Computed values

formula  space group  functional  result
C9H12N2O  #4  r2SCAN+rVV10  mean Bader basin volume (C) 9.6 Å³; mean Bader basin volume (H) 5.5 Å³; mean Bader basin volume (O) 16.5 Å³; mean Bader basin volume (N) 14.5 Å³
Ca2FeWO6 (calcium iron tungsten oxide)  #2  r2SCAN+U  mean Bader basin volume (Ca) 11.8 Å³; mean Bader basin volume (Fe) 9.2 Å³; mean Bader basin volume (W) 8.4 Å³; mean Bader basin volume (O) 13.0 Å³
Ba2Au3Ga4Si  P-4m2  DFT-r2SCAN  mean Bader basin volume (Ba) 25.3 Å³; mean Bader basin volume (Au) 27.1 Å³; mean Bader basin volume (Ga) 17.6 Å³; mean Bader basin volume (Si) 22.6 Å³
UNi2P2  I4/mmm  DFT-r2SCAN  mean Bader basin volume (U) 18.9 Å³; mean Bader basin volume (Ni) 10.9 Å³; mean Bader basin volume (P) 15.5 Å³